Simulation summary

According to DFT-r2SCAN, Ta₂Sc₅B₁₃ (No. 63) has a volumetric mass density of 6.07 g/cm³, an energy relative to the most stable decomposition products of 37 meV per atom, an atomisation energy per atom of 6.72 eV per atom and an electronic density of states at the Fermi level N(E_F) of 0.23 per eV per atom.
According to DFT-r2SCAN, AlAu₂CoO₄ (No. 164) has a volumetric mass density of 10.23 g/cm³, an energy relative to the most stable decomposition products of 5 meV per atom and an atomisation energy per atom of 4.80 eV per atom.